Simulation summary

MnAu₂Ga(110) surface (space group Fm3̄m), 4.5 Å film; PBEsol+SOC; magnetization M: 1.12 μ_B/atom
Hf₂Ge (space group P6̄2m), Ti_Hf defect (11-fold site), 1 in 18; r2SCAN meta-GGA; substitutional energy: 0.40 eV
Cd₄Zn₆SeS₃Te₆ (space group Cm); r2SCAN meta-GGA; density: 5.364 g/cm^3; average nearest-neighbor distance: 2.551 Å; lattice constant a: 35.07 Å; unit-cell edge length b: 4.271 Å; c-axis lattice parameter: 7.388 Å; conventional unit cell angle β: 94.07 °
Bi1 O2 Y2 (space group I4/mmm, #139), Al dopant on a Bi site, 1 out of 5; DFT-LDA; DOS within ~0.4 eV of E_F: 0.245 states/eV per atom
SrCdAsI (space group R3̄m), two-dimensional crystal, 1 layer; r²SCAN+D3(BJ); directional harmonic mean hole mass ⟨1/m_h*⟩⁻¹: 0.250 m₀
Cu₃GeTe₄ (space group I4̄2m), V_Cu⁰ defect (site 1 of 2), 32-atom cell; vdW-DF3-opt1; DOS within ~0.4 eV of E_F: 0.488 states/eV per atom
Ba₂SrAu (space group P4/mmm), Auᵢ⁰ defect, 32-atom cell, from the pure elements; r²SCAN+SOC (remark: doubtful: it includes the strain energy of another functional's geometry); ΔE_f: -1.74 eV
Co₄Zn(100) surface (space group I4/m), 8.3 Å film; HSE06 hybrid DFT (remark: doubtful: the cells may be in different spin or electronic states, so their differences needn't come from the stated change); DOS within ~0.2 eV of E_F: 0.167 states/eV per atom; spin polarization near the Fermi level: 43.77 %; max. atomic spin moment m_s: 2.362 Bohr magnetons
Ca4IrO6 (space group R-3c), La substituting for Ca (8-fold site), 1 in 16; r2SCAN meta-GGA; theoretical energy of the lowest unoccupied state relative to the highest occupied state: 0.000 eV
TiIrSi (space group P31m), V_Si⁰ defect (next to 6 Ir and 3 Ti), 27-atom cell; HSE06 hybrid DFT (remark: doubtful: the average over energy may be far from the value at the Fermi level itself, and can even change the other way); DOS within ~0.4 eV of E_F: 0.412 states/eV per atom
YSb₄Te₇ (space group P3̄m1), Sbᵢ⁰ defect, 36-atom cell, from the pure elements; MACE-MPA-0 (machine-learned potential) (remark: doubtful: it includes the strain energy of another functional's geometry); ΔE_f: 1.81 eV
Mg₅NiZn₄ (space group P4/mmm); PET-OMat-S (machine-learned potential); min. optical phonon freq. at Γ (imag. as negative): 59.77 1/cm
BaRh₂In(112̄0) surface (space group R3̄m), 4.6 Å film; r2SCAN meta-GGA; γ_surf: 0.99 J/m²
Ta₂W₃Mo₂ (space group C2/m); r²SCAN+D3(BJ)-ATM+SOC; DOS within ~0.4 eV of E_F: 0.513 states/eV per atom
Cd₃S₂Te (space group P6₃mc), Cd_Te⁰ defect, 48-atom cell; r2SCAN meta-GGA (remark: doubtful); total magnetization of the cell: 0.222 Bohr magnetons; max. atomic spin moment m_s: 0.025 Bohr magnetons
Ra₂SrPo₃ (space group P3̄m1); TM; directional harmonic mean hole mass ⟨1/m_h*⟩⁻¹: 0.328 m₀